r²SCAN gives Zn4RbSb3O12 (space group R3) a valence-band hole effective mass within the ab plane of 6.4 mₑ and a mh* (∥ c) of 17 mₑ. r²SCAN gives Na7O2BrCl2 (space group I4/mmm) a valence-band hole effective mass within the ab plane of 4.0 mₑ. r²SCAN gives SnK2Te3O12 (space group R-3m) a valence-band hole effective mass within the ab plane of 5.1 mₑ and a mh* (∥ c) of 2.3 mₑ. r2SCAN+rVV10 gives C36H38 (space group P-1) a hole mass 2° off [011] of 2.9 mₑ and a hole eff. mass (24° from bc-plane normal) of 44 mₑ.